diffusion of the interstitial F along the Σ3 (111)[1-10] symmetric tilt grain boundary in CsCl-type RhAl / RPBE (remark: not checked against measurements) / segregation energy of the defect from the RhAl lattice interior (negative = trapped at the boundary) -1.86 eV